Calculated properties

Within vdW-DF-cx, Rh₂VAl [Fm-3m] is found to have a magnetization M of 0.4 μB per atom.

Pb₂CoTeO₆ [R-3] was studied in PBEsol+SOC, where its magnetization M equals 0.3 μB per atom.

As measured, unstrained TaCo2Al (L2_1, Fm-3m) has a saturation moment per atom of 0.375 μB. Within BLYP, L21 TaCo₂Al ((001) biaxial strain, ε = -1%) (remark: doubtful: the smearing may have much effect on the result) is found to have a magnetization M of 0.5 μB per atom.

Ba₂PdNiSb₂ [P-6m2] ((0001) biaxial strain, ε = +2.4%) was studied in PBEsol, where its magnetization M equals 0.1 μB per atom.

Within r2SCAN, SrCo₂O₃ [Cmmm] (applied [001]–[010] shear of +1.12%) (remark: doubtful) is found to have a magnetization M of 0.4 μB per atom.

Within BLYP, Ir₂NbVO₈ [Pmmm] is found to have a magnetization M of 0.1 μB per atom.

TiMoCo₃Pt₃ [P-4m2] was studied in vdW-DF2, where its magnetization M equals 0.4 μB per atom.

MnCl₂ (manganese(II) chloride) [P2₁] (in the CrCl₂ lattice) was studied in r2SCAN+rVV10, where its magnetization M equals 0.0 μB per atom.